1. ZrPd3(10-13) surface (#194): DFT-r2SCAN surface energy per unit area 1.86 J/m^2
2. Ba2CaTe3 (P-3m1), (01-12) surface: r2SCAN+rVV10 surface energy per unit area 0.39 J/m^2
3. InSeS(010) surface (#14): r2SCAN+rVV10 surface energy per unit area 0.44 J/m^2
4. Ta2MnCo3 (R-3m), (02-21) surface: DFT-r2SCAN surface energy per unit area 2.85 J/m^2